Calculated properties

Q: What does ωB97M-V//ωB97X-D3(BJ) give for the gas-phase dissociative electron attachment e⁻ + dmae → (CH3)2NCH2CH2⁻ + O (parent molecule: 2-dimethylaminoethoxyl radical) (remark: not checked against measurements)?
A: The thermochemical threshold energy at 0 K is 3.83 eV.